Simulation summary

compound & symmetry & case & theory & remark & result & experiment \\
\hline
trigonal titanium tungsten phosphide (TiWP$_{2}$) & #164 & - & r²SCAN & - & calculated density 8.28 g/cc; energy above the convex hull of competing phases 69 meV atom⁻¹; atomization energy per atom 5.67 eV atom⁻¹; D(E$_{F}$) 0.41 per eV per atom & - \\
monoclinic InCdAgPo$_{3}$ & #8 & - & r2SCAN+rVV10 & - & heat of formation -0.18 eV atom⁻¹ & - \\
monoclinic VTcOF$_{5}$·4H$_{2}$O & #4 & - & r2SCAN+U+rVV10 & the magnetic order is undecided & maximum local moment m$_{max}$ 1.39 Bohr magnetons; saturation magnetisation μ_0M_s 0.07 T; magnetic energy difference ΔE = E$_{other}$ − E$_{FM}$ (lowest-energy other order) -36 meV per magnetic atom & - \\
orthorhombic Ta-Ni-Pt compound TaNiPt$_{2}$ & #59 & - & r²SCAN & - & G-modulus 100 GPa; modulus of elasticity 266 GPa & - \\
rhombohedral V-Ga compound V$_{8}$Ga(5$\bar{4}$$\bar{1}$3) & #148 & - & r²SCAN & - & vacuum work function 3.98 eV & - \\
CaLaFeMoO6 & Pc & - & r2SCAN+U & - & theoretical direct gap E$_{g}$^dir 1.06 eV; theoretical band-gap energy (incl. SOC) 0.96 eV & - \\
trigonal calcium aluminum germanide (CaAl$_{2}$Ge$_{2}$) & #164 & - & r²SCAN & - & magnetic moment per atom 0.00 μB/atom & - \\
cubic cesium aluminum oxide (CsAlO$_{2}$) & #227 & (331) slab & r²SCAN & - & surface energy 1.13 J/m^2 & - \\
orthorhombic Cd$_{3}$Se$_{2}$S & #36 & start: HSE06 & G0W0 from HSE06 & - & minimum direct G0W0 band gap (HSE06 starting point) 2.28 eV; excess of the smallest direct quasiparticle bandgap over the fundamental one in one-shot GW from HSE06 0.00 eV & - \\
rock salt TiC & - & - & revTPSS & - & calculated density 4.94 g/cc; D(E$_{F}$) 0.14 per eV per atom & density = 4.93 g/cm³ (face-centred cubic, 298 K) \\
orthorhombic Ti$_{3}$CO$_{2}$(102) & #70 & - & r²SCAN & - & surface energy 1.64 J/m^2 & - \\
CrVO4-type VInO$_{4}$(011) & - & - & r²SCAN & - & IP 7.91 eV & - \\